Computed values

compound	space group	functional	E_f [eV/atom]
MoNi₂Si₂	I4/mmm	GGA-PBEsol	-0.43